First-principles data

Q: What does r2SCAN+rVV10 give for the orthorhombic ScGe(010)/tetragonal BaSrTi$_2$O$_6$(110) [perovskite (100)] interface (remark: this method failed a lab check: work of separation)?
A: The ideal work of separation (W$_{sep}$) is 2.67 J/m2.

Task: estimate the r2SCAN+rVV10 result for the monoclinic LaNbO$_4$(010)/fergusonite PrNbO$_4$(010) interface.
Answer: ideal work of separation (W$_{sep}$) 1.84 J/m2, shortest interatomic distance across the interface 2.49 Å and interfacial dipole shift -0.0325 eV

Task: estimate the r2SCAN+rVV10 result for Fm-3m Au(110) on Pnma BaCu2S2(101) (remark: this method failed a lab check: work of separation).
Answer: ideal work of separation (W$_{sep}$) 1.46 J/m2

Task: estimate the r2SCAN+rVV10 result for the rhombohedral MoB$_2$(01$\bar{1}$2)/scheelite-type HfGeO$_4$(112) interface (remark: this method failed a lab check: work of separation).
Answer: ideal work of separation (W$_{sep}$) 2.54 J/m2

Task: estimate the r2SCAN+rVV10 result for the monoclinic Ir$_4$Si$_5$(001)/monoclinic YTaO$_4$(010) interface (remark: this method failed a lab check: work of separation).
Answer: ideal work of separation (W$_{sep}$) 1.26 J/m2

Q: What does r2SCAN+rVV10 give for the hcp Tl(0001)/trigonal La$_2$O$_2$Se(0001) interface (remark: this method failed a lab check: work of separation)?
A: The ideal work of separation (W$_{sep}$) is 0.511 J/m2.

Q: What does r2SCAN+rVV10 give for Pmn21 Ag3PS4(010) on F-43m BeSe(111)A?
A: The ideal work of separation (W$_{sep}$) is 0.671 J/m2, the shortest interatomic distance across the interface is 2.15 Å and the interfacial dipole shift is 0.370 eV.

Q: What does r2SCAN+rVV10 give for the monoclinic Pd$_5$B$_2$(100)/cubic GaP(110) interface (remark: this method failed a lab check: work of separation)?
A: The ideal work of separation (W$_{sep}$) is 1.87 J/m2.

Q: What does r2SCAN+rVV10 give for the fcc Ag(111)/orthorhombic Ca$_3$VN$_3$(001) interface, coincidence cell 2 (remark: this method failed a lab check: work of separation)?
A: The ideal work of separation (W$_{sep}$) is 1.47 J/m2.

Task: estimate the r2SCAN+rVV10 result for the cubic LaSe(100)/orthorhombic Cu$_3$Sn(001) interface.
Answer: ideal work of separation (W$_{sep}$) 1.56 J/m2, shortest interatomic distance across the interface 2.99 Å and contact potential difference (CPD) -2.33 eV

Q: What does r2SCAN+rVV10 give for the rhombohedral InSe(0001)/hexagonal InGaO$_3$(0001) interface?
A: The ideal work of separation (W$_{sep}$) is 0.248 J/m2, the shortest interatomic distance across the interface is 3.23 Å and the interfacial dipole shift is -0.324 eV.

Task: estimate the r2SCAN+rVV10 result for the cubic BAs(110)/tetragonal AgTaF$_6$(102) interface.
Answer: ideal work of separation (W$_{sep}$) 0.623 J/m2, shortest interatomic distance across the interface 1.49 Å and interfacial dipole shift -0.325 eV

Task: estimate the r2SCAN+rVV10 result for the body-centered tetragonal In(001)/cubic NdSe(100) interface.
Answer: ideal work of separation (W$_{sep}$) 1.15 J/m2, shortest interatomic distance across the interface 3.30 Å and contact potential difference (CPD) 1.62 eV

Task: estimate the r2SCAN+rVV10 result for P-421m AgYTe2(100) on P63/mmc MoSe2(0001).
Answer: ideal work of separation (W$_{sep}$) 0.190 J/m2, shortest interatomic distance across the interface 3.61 Å and interfacial dipole shift -0.109 eV

Task: estimate the r2SCAN+rVV10 result for the trigonal ZrS$_2$(0001)/rhombohedral RbTmS$_2$(10$\bar{1}$4) interface.
Answer: ideal work of separation (W$_{sep}$) 0.306 J/m2, shortest interatomic distance across the interface 3.24 Å and interfacial dipole shift 0.678 eV

Q: What does r2SCAN+rVV10 give for the bcc Cs(110)/tetragonal Ga$_2$AsP(112) [zincblende (110)] interface (remark: this method failed a lab check: work of separation)?
A: The ideal work of separation (W$_{sep}$) is 0.707 J/m2.

Q: What does r2SCAN+rVV10 give for the hexagonal BeO(10$\bar{1}$0)/cubic PrN(100) interface?
A: The ideal work of separation (W$_{sep}$) is 0.778 J/m2, the shortest interatomic distance across the interface is 1.74 Å and the interfacial dipole shift is 1.26 eV.

Task: estimate the r2SCAN+rVV10 result for the hexagonal Ta$_4$AlC$_3$(0001)/fcc Cu(110) interface, coincidence cell 4.
Answer: ideal work of separation (W$_{sep}$) 3.96 J/m2, shortest interatomic distance across the interface 2.47 Å and contact potential difference (CPD) 0.355 eV

Q: What does r2SCAN+rVV10 give for Fm-3m PbS(110) on R-3c LaAlO3(11-20)?
A: The ideal work of separation (W$_{sep}$) is 0.759 J/m2, the shortest interatomic distance across the interface is 2.34 Å and the interfacial dipole shift is -0.469 eV.

Q: What does r2SCAN+rVV10 give for the cubic HfC(100)/fcc Au(111) interface, coincidence cell 2?
A: The ideal work of separation (W$_{sep}$) is 2.02 J/m2, the shortest interatomic distance across the interface is 2.22 Å and the contact potential difference (CPD) is -0.993 eV.

Task: estimate the r2SCAN+rVV10 result for the γ′-Cu$_3$Al(100)/hexagonal Ti(0001) interface.
Answer: ideal work of separation (W$_{sep}$) 3.97 J/m2, shortest interatomic distance across the interface 2.50 Å and contact potential difference (CPD) 0.232 eV

Q: What does r2SCAN+rVV10 give for the orthorhombic InGaN$_2$(100) [wurtzite (11-20)]/orthorhombic Zn$_2$SnO$_4$(101) [spinel (111)] interface?
A: The ideal work of separation (W$_{sep}$) is 1.70 J/m2, the shortest interatomic distance across the interface is 1.90 Å and the interfacial dipole shift is 1.18 eV.

Q: What does r2SCAN+rVV10 give for the hexagonal Cr$_2$AlC(0001)/trigonal Mg$_3$Nb$_6$O$_{11}$(11$\bar{2}$0) interface (remark: this method failed a lab check: work of separation)?
A: The ideal work of separation (W$_{sep}$) is 2.01 J/m2.

Q: What does r2SCAN+rVV10 give for the fcc Al(100)/hexagonal SrCuAs(10$\bar{1}$0) interface (remark: this method failed a lab check: work of separation)?
A: The ideal work of separation (W$_{sep}$) is 1.30 J/m2.

Q: What does r2SCAN+rVV10 give for Fm-3m Al(111) on Pm-3m VIr3(111)?
A: The ideal work of separation (W$_{sep}$) is 5.06 J/m2, the shortest interatomic distance across the interface is 2.56 Å and the contact potential difference (CPD) is -1.36 eV.

Q: What does r2SCAN+rVV10 give for Pn-3m SiC2N4(100) on F-43m BeS(100), fit 2?
A: The ideal work of separation (W$_{sep}$) is 1.67 J/m2, the shortest interatomic distance across the interface is 1.68 Å and the interfacial dipole shift is 0.0997 eV.

Q: What does r2SCAN+rVV10 give for I4/mmm CaO2(001) on F-43m CuCl(100)?
A: The ideal work of separation (W$_{sep}$) is 0.388 J/m2, the shortest interatomic distance across the interface is 1.97 Å and the interfacial dipole shift is -1.28 eV.

Q: What does r2SCAN+rVV10 give for the cubic LaPd$_3$(111)/orthorhombic Li$_2$PdO$_2$(011) interface (remark: this method failed a lab check: work of separation)?
A: The ideal work of separation (W$_{sep}$) is 1.28 J/m2.

Q: What does r2SCAN+rVV10 give for the orthorhombic Mo$_2$C(010)/orthorhombic W$_2$C(010) interface, coincidence cell 3?
A: The ideal work of separation (W$_{sep}$) is 7.61 J/m2, the shortest interatomic distance across the interface is 2.10 Å and the contact potential difference (CPD) is -0.325 eV.

Task: estimate the r2SCAN+rVV10 result for an Ag(001)/Li$_3$PO$_4$(110) stack (remark: this method failed a lab check: a work of adhesion's change between two substrates).
Answer: separation work 0.400 J/m2, adhesion work (no more than twice the surface energy of the metal) 0.402 J/m2 and contact angle (CA) 134 °

Q: What does r2SCAN+rVV10 give for C2/m BiSe2(100) on P-3m1 SrZn2As2(10-11)?
A: The ideal work of separation (W$_{sep}$) is 0.584 J/m2, the shortest interatomic distance across the interface is 2.52 Å and the interfacial dipole shift is 0.785 eV.

Q: What does r2SCAN+rVV10 give for the orthorhombic NiSi(001)/tetragonal HgCdTe$_2$(001) [zincblende (100)] interface, coincidence cell 2 (remark: this method failed a lab check: work of separation)?
A: The ideal work of separation (W$_{sep}$) is 0.859 J/m2.